Q: What does HSE06 on r2SCAN geometries give for an H atom (neighbours Zn at 1.81 Å (which has 4 O), Zn at 2.13 Å (4 O); nearest O at 2.35 and 2.39 Å) with the most spin in its sphere at interstitial H (charge 0; as H on metal; nearest metals Zn at 1.8 Å, Zn at 2.1 Å, In at 2.6 Å, Zn at 2.8 Å and In at 3.1 Å) in InGaZnO4 (amorphous, quench rate = 3 K/ps) (remark: a learned potential made the glass; the structure isn't a minimum in HSE06; this form is never the stable one in HSE06)?
A: The net s spin on the atom (in its PAW sphere) is 0.293 electrons.